First-principles data

| formula | space group | theory | result |
|---|---|---|---|
| HfPdAu | P4/nmm | DFT-r2SCAN | average Bader volume of Hf 12.8 Å³; average Bader volume of Pd 19.0 Å³; average Bader volume of Au 20.9 Å³ |
| C2H7CeO8S | P-1 | r2SCAN+rVV10 | C24 1.0 GPa; C25 6.5 GPa; C26 -1.3 GPa; C34 0.4 GPa; C35 0.0 GPa; C36 1.8 GPa |
| YUPt₆ | P4/mmm | DFT-r2SCAN | ε_2^inter(3 eV) 26; ε_2^inter(5 eV) 13 |
| Y2Pd6B | Fm-3m | DFT-r2SCAN | Pd–B nearest-neighbor distance 2.14 Å; Y–Pd nearest-neighbor distance 2.95 Å |
| NiRh₆Ga₅ | Immm | DFT-r2SCAN | Rh–Ga nearest-neighbor distance 2.54 Å; Ni–Rh nearest-neighbor distance 2.60 Å |
| CsRbNa₂S₂ | P4mm | r2SCAN+rVV10 | density of states effective mass for electrons 0.30 mₑ; effective density of states in the conduction band at room temperature 4.2e+18 cm^-3; CB1–CB2 separation 0.37 eV; hole eff. mass 2.2 mₑ; valence band DOS mass 3.4 mₑ; N_v at room temperature 1.6e+20 cm^-3 |
| Fr₃NaCl₄ | Amm2 | r2SCAN+rVV10 shifted to the HSE06 gap | static refractive index n(0) 1.63; ion-clamped dielectric constant 2.67; n at 589 nm 1.65; birefringence Δn at long wavelengths 0.005; 589 nm birefringence 0.006; Abbe number 47 |
| LiGaOS | Pmc21 | r2SCAN with spin–orbit coupling | r2SCAN gap with SOC 3.65 eV |